Calculated properties

compound  symmetry  system  method  remark  result
HfSTe  P3m1  -  LDA  -  N(E) within ~0.2 eV of EF 0.244 states/eV per atom; Fermi-surface average of vF 4.006 10⁵ m/s
YAuPb  -  slab model of the (110) surface, ~10 Å thick, outermost Au replaced by Cd  optB86b-vdW  -  N(E) within ~0.2 eV of EF 0.673 states/eV per atom
WC-type ZrTe  -  -  revPBE  doubtful  N(E) within ~0.2 eV of EF 0.163 states/eV per atom
RuIr  R3̄m, no. 166  (112̄0)-oriented surface, film 9.5 angstroms in thickness  revPBE  -  N(E) within ~0.2 eV of EF 1.293 states/eV per atom
Sc2Ta2GaAs  F222  (110) surface, 9.1 Å film  r²SCAN  -  N(E) within ~0.2 eV of EF 0.538 states/eV per atom
ordered Hf₀.₅Ti₀.₅GeSi  F222, no. 22  -  LDA  -  N(E) within ~0.2 eV of EF 0.342 states/eV per atom
CoFe  Cmmm, no. 65  (0 1 0)-oriented surface, film 8.1 angstroms in thickness  RPBE  -  N(E) within ~0.2 eV of EF 0.844 states/eV per atom; spin polarisation near the Fermi level -66.38 %; maximum local spin moment 2.927 Bohr magnetons
MnFeNi  Pmmm, no. 47  (1 1 0)-oriented surface, film 6.0 angstroms in thickness  r²SCAN  -  N(E) within ~0.2 eV of EF 0.895 states/eV per atom; spin polarisation near the Fermi level -43.18 %; maximum local spin moment 3.627 Bohr magnetons
ordered Zr₀.₅Hf₀.₅N  P4/mmm, no. 123  -  BLYP  -  N(E) within ~0.2 eV of EF 0.305 states/eV per atom; Fermi-surface average of vF 10.33 10⁵ m/s
TaSnSe₂S₂  Pm, no. 6  two-dimensional (2D) nanosheet, 2-layer  PBE+D3(BJ)  -  N(E) within ~0.2 eV of EF 0.380 states/eV per atom
Au  -  slab model of the (111) surface, ~12 Å thick, outermost Au replaced by Ag  GGA-PBEsol  -  N(E) within ~0.2 eV of EF 0.294 states/eV per atom
NbMo  Cmmm, no. 65  (0 1 0)-oriented surface, film 11.5 angstroms in thickness  GGA-PBE  -  N(E) within ~0.2 eV of EF 0.862 states/eV per atom